Calculated properties

formula & case & functional & remark & most stable defect charge state with the Fermi energy at the valence-band maximum of GaN [e] & most stable defect charge when the Fermi energy is at the bottom of the GaN conduction band [e] \\
\hline
an O vacancy near the interface of Al2SiO5 on GaN(0001) & 4.0 Å into the amorphous Al2SiO5 from interface 1, the Ga face, (0001), of GaN against Al2SiO5, at a site bonded to 2 Al + 1 Si & HISS & one site in one model; shallow levels aren't counted; a nearby site is lower; a lower state of another sort isn't counted; includes a wider rearrangement of the stack; a lower structure may be missing & 2 & 0.00 \\